orthorhombic Mg2BeSe3 (space group Cmc21, orthorhombic) was studied in r2SCAN+rVV10, where its formation energy equals -1.25 eV per atom.

GdMgAg2 (space group Fm-3m) was studied in DFT (r2SCAN) (remark: the magnetic order is undecided), where its maximum local moment m_max equals 7.20 μ_B, its μ_0M_s equals 1.05 T, its magnitude of the spin polarization at the Fermi level equals 10 % and its energetic preference for ferromagnetism over the lowest-lying alternative ordering equals 0.0 meV per magnetic atom.